Within r²SCAN, the Mg$_{2}$Cd$_{3}$STe$_{4}$(100) surface [Imm2, orthorhombic] (6.7 Å thick film) is found to have an ionization energy of 5.83 eV. the Ga$_{2}$Al$_{2}$NP$_{3}$(010) surface [Cm, monoclinic] (9.1 Å thick film) was studied in TASK, where its ionization energy equals 5.60 eV. Within HISS, the ReCr$_{2}$O$_{6}$(100) surface [P4$_{2}$/mnm, tetragonal] (9.0 Å thick film) (remark: doubtful: the cells may be in different spin or electronic states, so their differences needn't come from the stated change) is found to have an ionization energy of 7.63 eV. the SrCuInS$_{3}$(010) surface [P2$_{1}$/m, monoclinic] (7.8 Å thick film) was studied in TASK, where its ionization energy equals 4.74 eV. A freestanding sheet of SbTeBr [P3m1, trigonal] (1-layer-thick film) was studied in LDA (remark: doubtful), where its ionization energy equals 6.23 eV. Within HISS, the (10-10) surface of MnHfF6 [R-3] (8.3 Å film) is found to have an ionization energy of 8.51 eV. The (110) surface of MgSnSb2 [I-42d] (9.2 Å film) was studied in HSE, where its ionization energy equals 5.19 eV. A freestanding sheet of WSTe [R3m, rhombohedral] (2L) was studied in LDA (remark: doubtful), where its ionization energy equals 3.46 eV. Within HISS, the Se$_{\mathrm{S}}$ defect (site 2 of 3) in a sheet of W$_{2}$S$_{3}$Te (doped with 8.33% selenium) (remark: doubtful) is found to have an ionization energy of 6.43 eV. Within sX-LDA, the In$_{3}$Ga$_{2}$P$_{5}$(100) surface [I$\bar{4}$m2, tetragonal] (4.0 Å thick film) is found to have an ionization energy of 5.72 eV. Within GGA-PBEsol, the AuCoS$_{2}$(11$\bar{2}$0) surface [P6$_{3}$/mmc, hexagonal] (6.6 Å thick film) is found to have an ionization energy of 5.34 eV. Within HSE, the zinc-blende BeO(110) surface (5.4 Å thick film) is found to have an ionization energy of 8.38 eV. Within r²SCAN, the zircon-type TmVO$_{4}$(110) surface (5.0 Å thick film) is found to have an ionization energy of 7.48 eV. Within vdW-DF2, the Pb$_{3}$Sn$_{2}$STe$_{4}$(11$\bar{2}$0) surface [R3m, rhombohedral] (6.7 Å thick film) is found to have an ionization energy of 4.86 eV. the KNaCu$_{2}$Te$_{2}$(11$\bar{2}$0) surface [P$\bar{3}$m1, trigonal] (11.0 Å thick film) was studied in r²SCAN, where its ionization energy equals 4.19 eV. Within LDA, the BeZn$_{2}$SeTe$_{2}$(11$\bar{2}$0) surface [P3m1, trigonal] (4.1 Å thick film) is found to have an ionization energy of 5.87 eV. Within TM, the Pb$_{2}$SeTe(100) surface [Pmn2$_{1}$, orthorhombic] (4.5 Å thick film) is found to have an ionization energy of 4.78 eV. the Mg$_{2}$GeO$_{4}$(001) surface [Fddd, orthorhombic] (10.8 Å thick film) was studied in r²SCAN, where its ionization energy equals 7.03 eV. the Ca$_{2}$NBr(11$\bar{2}$0) surface [R$\bar{3}$m, rhombohedral] (5.5 Å thick film) was studied in r²SCAN, where its ionization energy equals 2.91 eV. A slab cut parallel to the (001) plane of LaBiO$_{4}$ (film thickness ~10 Å, plane indexed on the ordered lattice) was studied in r²SCAN, where its ionization energy equals 5.96 eV. A slab cut parallel to the (11$\bar{2}$0) plane of MgZn$_{3}$Te$_{4}$ (~11 Å thick, outermost Te replaced by S) was studied in HISS, where its ionization energy equals 6.14 eV. the CdSnS$_{2}$(11$\bar{2}$0) surface [P6$_{3}$mc, hexagonal] (10.2 Å thick film) was studied in HSE, where its ionization energy equals 5.68 eV. the NiAs-type BaO(10$\bar{1}$0) surface [P6$_{3}$/mmc, hexagonal] (16.2 Å thick film) was studied in r²SCAN, where its ionization energy equals 1.81 eV. When BaO (Fm-3m) is measured, the ionisation energy is 5 eV (photoemission threshold). Within r²SCAN, a freestanding sheet of Sn$_{2}$HfSiO$_{6}$ [R3, rhombohedral] (1-layer-thick film) is found to have an ionization energy of 5.86 eV. A freestanding sheet of SnPtS$_{3}$Se [Cm, monoclinic] (3L) was studied in r²SCAN-L (remark: doubtful), where its ionization energy equals 6.33 eV. Within r²SCAN, the BaZnP(010) surface [C2/m, monoclinic] (12.5 Å thick film) is found to have an ionization energy of 2.67 eV. the CuSbS(010) surface [Pnma, orthorhombic] (5.9 Å thick film) was studied in r²SCAN+D3(BJ), where its ionization energy equals 4.99 eV. A sheet of SnTeS4 [C2/m] (5 layers) was studied in HSE12 (remark: doubtful: the cell may not be fully relaxed), where its ionization energy equals 6.27 eV. Within N12-SX, the InGa$_{3}$Al$_{2}$N$_{6}$(10$\bar{1}$0) surface [P31m, trigonal] (14.5 Å thick film) is found to have an ionization energy of 6.52 eV. A freestanding sheet of AgBSe$_{2}$ [P$\bar{1}$, triclinic] (2L) was studied in PBEsol+D3(BJ), where its ionization energy equals 5.48 eV. the BaMgY$_{2}$O$_{5}$(100) surface [Immm, orthorhombic] (5.6 Å thick film) was studied in mBEEF, where its ionization energy equals 4.09 eV. A freestanding sheet of Po$_{3}$Bi$_{2}$ [R$\bar{3}$m, rhombohedral] (3L) was studied in rev-vdW-DF2, where its ionization energy equals 4.94 eV.